C8Sn2Ti7V2 in P-3m1 | r2SCAN meta-GGA | compression modulus: 194 GPa
C4NSc8 in R-3m | r2SCAN meta-GGA | maximum on-site magnetic moment: 0.05 μ_B | magnetization: 0.06 T | magnitude of the spin polarisation P at the Fermi energy: 51 %
Hg2Pt5Ti in I4/mmm | r2SCAN meta-GGA | shear modulus G: 47 GPa | Young's modulus: 128 GPa
GaNi2Sn in Pmn21 | r2SCAN+rVV10 | formation enthalpy: -0.24 eV atom⁻¹
As5Nb6S4 in P-62m | B3LYP | total magnetic moment per atom: 0.00 μB/atom
BaCuSi2ThZn in P3m1 | GGA-PBEsol | V/N: 22.5 Å³ per atom
W2Pt5Cu2 in I4/mmm | r2SCAN meta-GGA | D_calc: 18.73 g/cm^3 | energy above the convex hull of competing phases: 98 meV/atom | cohesive energy: 5.98 eV atom⁻¹ | total density of states (TDOS) at EF: 0.69 per eV per atom
Mo6PtZn3N2 in R32 | r2SCAN meta-GGA | compression modulus: 258 GPa
CdZn4O5 in Pna21 | HSE06 hybrid DFT | theoretical bandgap: 2.09 eV
CaGd2O3 in I4/mmm | r2SCAN meta-GGA | D_calc: 7.81 g/cm^3 | energy above the convex hull of competing phases: 98 meV/atom | cohesive energy: 6.15 eV atom⁻¹ | total density of states (TDOS) at EF: 0.18 per eV per atom
CoGeMn in Ima2 | r2SCAN meta-GGA | D_calc: 7.97 g/cm^3 | energy above the convex hull of competing phases: -9 meV/atom | cohesive energy: 4.19 eV atom⁻¹ | total density of states (TDOS) at EF: 0.29 per eV per atom
Pd3TiZn2 in P2/m | r2SCAN meta-GGA (remark: the magnetic order is undecided) | maximum on-site magnetic moment: 0.28 μ_B | magnetization: 0.00 T | magnitude of the spin polarisation P at the Fermi energy: 0.00 % | energy of the lowest non-ferromagnetic order relative to the ferromagnetic state: -3 meV per magnetic atom